{"formula": "CH₃NC(CH₂)NCH* dissociation into CH₃NCCH₂* and HCN* on Ru(10-11)", "xc": "r²SCAN+rVV10//rev-vdW-DF2", "remark": "the same calculation in rev-vdW-DF2 missed its lab check", "activation barrier from the adsorbed reactant [eV]": 0.63}
{"formula": "*CCHCHCHCC → *CCCHCHCC + *H over Mo(321)", "xc": "optB88-vdW//rev-vdW-DF2", "remark": "the same calculation in rev-vdW-DF2 missed its lab check", "activation barrier from the adsorbed reactant [eV]": 1.00}